Calculated properties

Compound; Case; Functional; Remark; Result
Si₅₂N₅₆H₁₆ supercell representing Si-rich amorphous SiN:H with 13 at% H; reaction Si-N + H2 → Si-H + H-N of one molecule with one Si-N bond, attack on Si with 2 N and 2 Si neighbours at one 1.79 Å bond chosen for a low-lying transition state, the departing N joined to 3 Si at 112° and 115° to the bond; r2SCAN+rVV10; "the glass is a bond-switching model; the attacked bond doesn't fully break"; "zero-point correction to the transition-state energy (relative to the free gas and the empty glass) 0.09 eV; zero-point correction to the reaction energy (from the free gas and the empty glass) 0.26 eV"
4H-polytype SiC, (0001̄) surface with bilayer steps, remaining dangling bonds terminated by H; reaction SiH2(g) + CH3* → CH2(SiH3)* (insertion in a surface bond) at a surface Si atom at a step's edge, Si-H at a neighbouring site, 2.62 nm² periodic surface cell; r2SCAN+rVV10; a structure isn't fully relaxed; "zero-point correction to the transition-state energy (relative to the separated reactants) 0.02 eV; zero-point correction to the adsorption energy before reaction 0.08 eV; zero-point correction to the reaction energy (from the separated reactants to the product) 0.11 eV"
hydrogenated amorphous silicon carbonitride (SiCN:H) with 39% H (modelled as Si36N22C28H54); reaction Si-N + H2O → Si-OH + H-N of one molecule with one Si-N bond, at one 1.77 Å bond picked for a low transition state, with the attacked Si bonded to 2 N and 2 C, and the leaving N to 1 H and 2 Si at angles of 116° and 118° to the bond; r2SCAN+rVV10; "the glass is a bond-switching model; leaves out any barrier to the bond's final parting"; zero-point correction to the transition-state energy (relative to the free gas and the empty glass) 0.01 eV
amorphous phase of Zr₂Al₂O₇; reaction Al-O + NH3 → Al-NH2 + H-O of one molecule with one Al-O bond, scission of one typical 1.85 Å bond, first shell of attacked Al: 6 O, of departing O: 2 Al + 1 Zr, O-centered angles involving this bond 111° and 114°; r2SCAN+rVV10; "a learned potential made the glass; other bonds change too; the attacked bond doesn't fully break"; "zero-point correction to the transition-state energy (relative to the free gas and the empty glass) 0.01 eV; zero-point correction to the reaction energy (from the free gas and the empty glass) 0.15 eV"
a-SiN:H with 20 at.% H (Si₄₄N₆₂H₂₆ model); reaction Si-H + H2 → Si-H + H2 of one molecule with one Si-H bond, one site selected for low TS energy, d(Si–H) = 1.49 Å, attacked Si with 1 H and 3 N neighbors, leaving H with 1 Si; r2SCAN+rVV10; "the glass is a bond-switching model; other bonds change too"; zero-point correction to the transition-state energy (relative to the free gas and the empty glass) 0.11 eV
porous organosilicate glass (SiCOH) with a CH3:Si ratio of 2:3 (Si₂₇C₁₈O₄₅H₅₄ model); reaction Si-CH3 + H2 → Si-H + CH4 of one molecule with one Si-CH3 bond, one representative site, d(Si–C) = 1.84 Å, attacked Si bound to 3 O + 1 C, leaving C to 3 H + 1 Si, ∠Si–C–X = 111°, 111°, 111°; r2SCAN+rVV10; "the glass is a bond-switching model; other bonds change too"; zero-point correction to the transition-state energy (relative to the free gas and the empty glass) 0.14 eV
amorphous SiOCN with 11 at.% H (Si₄₀O₄₀N₁₈C₁₀H₁₄ model); reaction Si-N + H2 → Si-H + H-N of one molecule with one Si-N bond, at one 1.74 Å bond picked for a low transition state, with the attacked Si bonded to 1 O, 1 N and 2 C, and the leaving N to 1 H and 2 Si at angles of 113° and 121° to the bond; r2SCAN+rVV10; "the glass is a bond-switching model; the highest of 2 saddles"; zero-point correction to the transition-state energy (relative to the free gas and the empty glass) 0.12 eV
F-terminated Si(111) with one F per top-layer Si atom; etch step (*Si)3SiF + Cl(g) → (*Si)2SiClF + *Si• (Cl• breaking the Si-Si back bond), 1.15 nm^2 surface supercell; r2SCAN+rVV10; "its electronic state is in doubt; the saddle may be that of another motion; without the halogen atom's spin-orbit coupling"; zero-point correction to the transition-state energy (relative to the separated reactants) 0.01 eV
a-SiOₓ (x = 1.75, Si₄₀O₇₀ model); reaction Si-Si + HF → Si-F + H-Si of one molecule with one Si-Si bond, one 2.29 Å bond screened for low saddle-point energy, nearest neighbours 3 O plus 1 Si for the attacked Si and 3 O plus 1 Si for the leaving Si, whose remaining bonds lie 100°, 109° and 120° from this one; r2SCAN+rVV10; "the glass is a bond-switching model; other bonds change too"; zero-point correction to the transition-state energy (relative to the free gas and the empty glass) -0.03 eV
amorphous phase of HfSiO₄; reaction Si-O + H2 → Si-H + H-O of one molecule with one Si-O bond, scission of one typical 1.65 Å bond, first shell of attacked Si: 4 O, of departing O: 1 Si + 2 Hf, O-centered angles involving this bond 95° and 127°; r2SCAN+rVV10; "a learned potential made the glass; other bonds change too; a higher saddle may lie on the way"; zero-point correction to the transition-state energy (relative to the free gas and the empty glass) 0.15 eV
clean (101̄0) surface of Al₀.₅Ga₀.₅N; "reaction NH3(g) → NH2* + H* (dissociative adsorption; NH2 goes to the Ga atom and H to the N atom) at two bonded surface atoms (bare Ga and bare N), periodic surface cell, 1.27 nm²"; r2SCAN+rVV10; one random arrangement of the alloy; "zero-point correction to the transition-state energy (relative to the separated reactants) -0.03 eV; zero-point correction to the reaction energy (from the separated reactants to the product) 0.07 eV"
hydroxylated (0001) surface of hexagonal La₂O₃ with 10.0 OH groups per nm²; reaction OH* + aniline → NHPh* + H2O, simulation cell cross-section 1.20 nm²; r2SCAN+rVV10; "the slab has a lower form; the surface has many forms, and lower ones may exist"; zero-point correction to the transition-state energy (relative to the separated reactants) -0.07 eV